Simulation summary

## Br6 Cd1 Sn1 [R3̄]
DFT-PBEsol results
K_0: 23 GPa

## Al2 Ga1 In2 N5 [I4̄m2]
PET-MAD-S 1.6 (machine-learned potential) results
K_0: 174 GPa

## In2GaTe2Se [P-3m1]
SevenNet-0 (machine-learned potential) results
K_0: 41 GPa

## Mo2 Ti3 Zn1 [Cmmm]
DFT-PBEsol results
K_0: 161 GPa

## Pd1 Pt2 S4 Se1 Te1 [P1]
rVV10 results
K_0: 54 GPa

## TiNiSb [P63mc]
PET-OMat-S (machine-learned potential) results
K_0: 116 GPa

## Mg4 O3 S1 [Amm2]
DFT-HSE06 results
K_0: 91 GPa

## Li2ZnSc2Se4S [Cm]
PET-OMat-S+D3(BJ) (machine-learned potential) results
K_0: 41 GPa

## Ag1 Au2 Na5 [P4̄m2]
DFT-r2SCAN results
K_0: 29 GPa

## Fe5Ru [Cmmm]
PET-OMat-S (machine-learned potential) results
K_0: 150 GPa

## TaZrWMo [P4mm]
DFT-HSE06 results
K_0: 195 GPa

## Al3 Nb2 Ta1 Ti3 W3 [Cmm2]
PET-OMAD-S (machine-learned potential) results
K_0: 159 GPa

## In1 La1 Se2 [P2₁/m]
PET-OMAD-S (machine-learned potential) results
K_0: 50 GPa

## Pb3 Sn1 Te4 [R3̄m]
DFT-PBEsol results
K_0: 45 GPa

## Al1 In3 N3 Sb1 [Pmm2]
PET-OMat-S (machine-learned potential) results
K_0: 88 GPa

## Ag1 Pd6 Pt1 [Fm3̄m]
DFT-HSE06 results
K_0: 175 GPa